{"formula": "β-Zr2N2S", "xc": "DFT (PBEsol)", "effective mass of electrons [m_0]": 0.42}
{"formula": "GeSi2O6", "sg": "#21", "xc": "DFT (PBEsol)", "effective mass of electrons [m_0]": 0.59}
{"formula": "ordered In0.8Al0.2P", "sg": "#160", "case": "[0001] axis strained uniaxially by -2%", "xc": "DFT (PBEsol)", "effective mass of electrons [m_0]": 0.08}
{"formula": "In2GaAlO6", "sg": "#187", "case": "(0001)-plane biaxial strain: -2.25%, cell clamped out of plane", "xc": "PBE+D3", "effective mass of electrons [m_0]": 0.26}